Computed values

scalar-relativistic r²SCAN gives a single gas-phase pair of neutral Cu and Sb atoms (lowest-lying state found, unrestricted orbitals) a net number of unpaired spins (0.8 Å apart) of 0.00, a net number of unpaired spins (0.9 Å apart) of 0.00, a net number of unpaired spins (1 Å apart) of 0.00, a net number of unpaired spins (1.1 Å apart) of 2, a net number of unpaired spins (1.2 Å apart) of 2 and a net number of unpaired spins (1.3 Å apart) of 2.

ωB97M-V//ωB97X-D3(BJ) predicts that the gas-phase dissociative ionization e⁻ + AlMe(SiH3) → Al(SiH3)⁺ + CH3 + 2 e⁻ (remark: not checked against measurements) has a thermochemical threshold energy at 0 K of 9.31 eV.

HSE06 on r²SCAN+rVV10 geometries gives untwisted double-layer WSe2 with staggered AbA BcB stacking order (biaxial strain of -2%, stacking sequence read from the bottom up, capital letters denote anions) (remark: not checked against measurements) a splitting of the top two valence bands at K of 44 meV and a mean electrostatic potential at the upper layer's atoms minus the lower's of -36.4 mV.

RPBE//rev-vdW-DF2 gives CHOH on N/Ti-terminated TiN(100) (remark: the same calculation in rev-vdW-DF2 missed its lab check) a formation energy (against CH4(g), H2O(g) and H2(g)) of 2.91 eV.

LDA on r²SCAN+rVV10 geometries gives a vacuum-separated ZrO2 (101) slab containing 8 cation planes and constructed from the nonpolar orthorhombic structure (space group Pbcn) (indexing cell 5.0 Å × 5.6 Å × 5.2 Å, H2O uptake of 3 per 41 Å² per side) (remark: not checked against measurements; the Pbcn crystal isn't quite a minimum; sensitive to the arrangement of H) a magnitude of the difference between its faces' vacuum levels of 0.00 eV.

RPBE//rev-vdW-DF2 predicts that atomic nitrogen adsorbed as a layer on Ru(10-15) (surface cell area 1.35 nm²) (remark: the surface itself rearranges) has a mean formation energy per adsorbate (14.8 per nm², against N2(g)) of 0.31 eV, a mean formation energy per adsorbate (18.5 per nm², against N2(g)) of 0.60 eV and a mean formation energy per adsorbate (19.2 per nm², against N2(g)) of 0.67 eV.

r²SCAN+rVV10 gives Be-Si co-doped h-BN-like AlN (12.5% Be, 12.5% Si of cation sites), constrained to be planar (stress-free, Al36Be6Si6N48 SQS supercell, one configuration) an effective coordination number of Al of 4.5, a mean bond length of Al of 1.928 Å, an effective coordination number of Si of 4.3, a mean bond length of Si of 1.808 Å, an effective coordination number of Be of 3.4 and a mean bond length of Be of 1.798 Å.

r²SCAN+rVV10 gives initially bare Si(100), with buckled dimers (p(2×2)), after adsorbing 8.5 Br per nm² (1.18 nm² cell) (remark: a rebuilt layer, which a real surface needn't reach; from a provisional projection) a mean Br-Si ICOHP (added Br bonded to 1 Si) of -6.38 eV and a mean Br-Si bond order ICOBI (added Br bonded to 1 Si) of 0.92.

r²SCAN ΔSCF predicts that an O atom (neighbours Ga at 1.87 Å (which has 3 O), Ga at 1.95 Å (5 O), In at 2.12 Å (5 O); 2.69 Å from the defect) at interstitial H (charge -1; as H on metal; nearest metals Ga at 1.5 Å, In at 3.0 Å, In at 3.0 Å, Ga at 3.1 Å and Ga at 3.2 Å) in amorphous indium gallium oxide with an atomic In:Ga ratio of 1:2 (remark: not checked against measurements; a learned potential made the glass; usually not the lowest form at this charge; without the cell's charged background, about 0.2 eV higher per unit of positive charge) has a core-level O 1s binding-energy shift (relative to its element's mean in the defect-free film) of -0.01 eV.

transition-state theory on optB88-vdW//r²SCAN+rVV10 predicts that the reaction N-H* + Ru(EtCp)2 → N-Ru(EtCp)* + EtCpH (Ru(EtCp)2 = bis(ethylcyclopentadienyl)ruthenium) at a full inhibitor layer of hexafluoroacetylacetone (enol) (bound by Hhfac + NH2* → C5HO2F6* + NH3; 1.7 per nm²) on a-Si3N4 surface bearing 4.3 NH2 groups and 4.3 NH groups per nm² (cell footprint 1.16 nm², gas pressure set to 10 Pa) (remark: not checked against measurements; its edge-sharing tetrahedra may be unusually reactive; one patch of a glass that a learned potential made; the slab has a lower form; with estimated vibrations) has a log10 of the net rate per site in s⁻¹, ignoring competing reactions (150 °C) of -32.6, a log10 of the net rate per site in s⁻¹, ignoring competing reactions (250 °C) of -25.7 and a log10 of the net rate per site in s⁻¹, ignoring competing reactions (350 °C) of -21.0.

optB88-vdW//r²SCAN+rVV10 gives the reaction O-[C4H12NSi]* + Hf(NEtMe)4 → O-Hf(NEtMe)3* + [C4H12NSi]NEtMe (Hf(NEtMe)4 = tetrakis(ethylmethylamido)hafnium) at a full inhibitor layer of bis(dimethylamino)dimethylsilane (bound by SiMe2(NMe2)2 + H* → SiC4H12N* + C2H7N; 2.1 per nm²) on amorphous SiO2 with 4.1 OH per nm² (1.45 nm² cell) (remark: not checked against measurements; one patch of a glass that a learned potential made; the slab has a lower form) a reaction energy (from the separated reactants to the adsorbed products) of -0.06 eV.

r²SCAN+rVV10 predicts that Pd lattice-matched in-plane to an Au(110) substrate (remark: this method missed its lab check on wetting; this method wrongly makes the bulk metal magnetic) has an energy per atom to add monolayer 1 from the unstrained bulk metal (negative if it wets) of 0.15 eV, an energy per atom to add monolayer 2 from the unstrained bulk metal of 0.27 eV, an energy per atom to add monolayer 3 from the unstrained bulk metal of 0.02 eV and a change in surface energy from the first monolayer, against the bulk metal of 0.20 J/m².